Calculations on NiSe2 (Pa-3) (+3% biaxial (111) strain at constant perpendicular cell length) with PBEsol yield a N(E) within ~0.4 eV of EF of 0.655 states/eV per atom, an energy relative to the unstrained structure of 21.73 meV atom⁻¹ and a direction-averaged in-plane stress σip (positive for tension) of 6.309 GPa.
With r²SCAN, we obtain for Zn5CuO6 (Cm) (remark: doubtful) a N(E) within ~0.4 eV of EF of 0.176 states/eV per atom and a spin polarisation in the vicinity of the Fermi level of -91.31 %.
With WC, we obtain for NbWAl10 (P312) (+1.5% biaxial strain in the (0001) plane, other dimensions held) (remark: doubtful) a N(E) within ~0.4 eV of EF of 0.320 states/eV per atom.
Calculations on Al8Cu2Ni5Ir (Cmmm) (uniaxial strain ε = -2.4% along [100]) with PBE yield a N(E) within ~0.4 eV of EF of 0.360 states/eV per atom.
Calculations on B6N5P (Cm) (+0.8% (001) biaxial strain) with rev-vdW-DF2 (remark: doubtful) yield a N(E) within ~0.4 eV of EF of 0.101 states/eV per atom and an energy relative to the unstrained structure of 2.191 meV atom⁻¹.
With optB86b-vdW, we obtain for SbVS4 (P63/mmc) a N(E) within ~0.4 eV of EF of 0.607 states/eV per atom, a spin polarisation in the vicinity of the Fermi level of 37.80 % and a largest atomic spin magnetic moment of 0.986 Bohr magnetons.
Calculations on LaNi2Zn (P63/mmc) (+2.4% biaxial strain in the (0001) plane) with PBE yield a N(E) within ~0.4 eV of EF of 0.631 states/eV per atom.
Calculations on ZrNbSi2O8 (Amm2) (P = 1.5 GPa) with PBE (remark: doubtful) yield a N(E) within ~0.4 eV of EF of 0.318 states/eV per atom.